According to r²SCANh, tetragonal BaO$_{2}$ has a calculated band gap E$_{g}$ of 3.50 eV.
At the DFT-r2SCAN level, FeNiPt$_{2}$ [P4/mmm] shows a ΔH$_{f}$ of -0.30 eV per atom.